Relaxed structures from a DFT study of the gas-phase protolysis MoO2Cl2 + CH3CH2OH → MoO2(CH3CH2O)Cl + HCl

They can include metastable forms and fragments. Learned potentials proposed many of the starting structures.

A free molecule (2 C, 1 Cl, 5 H, 1 Mo and 3 O atoms, singlet), relaxed in ωB97X-D3(BJ):
12
pbc="F F F"
Mo 1.618 0.7 0.768
C -1.147 -0.188 -1.012
H -1.593 0.808 -0.868
H -0.22 -0.081 -1.598
H -1.847 -0.8 -1.603
C -0.876 -0.853 0.325
H -0.397 -1.837 0.194
H -1.806 -0.996 0.898
O -0.018 -0.051 1.149
Cl 1.344 2.81 -0.006
O 2.39 -0.215 -0.394
O 2.553 0.703 2.147

The reactants' complex (2 C, 2 Cl, 6 H, 1 Mo and 3 O atoms, singlet), relaxed in ωB97X-D3(BJ):
14
pbc="F F F"
Mo 1.582 1.358 -0.723
Cl 1.507 2.473 1.289
Cl 0.187 1.549 -2.517
O 2.917 2.116 -1.348
O 2.061 -0.218 -0.53
C -0.739 -1.656 0.736
H -1.297 -2.562 0.451
H -0.898 -1.492 1.815
H 0.331 -1.835 0.56
C -1.23 -0.474 -0.078
H -1.072 -0.628 -1.154
H -2.304 -0.285 0.082
O -0.51 0.738 0.234
H -0.535 0.916 1.184
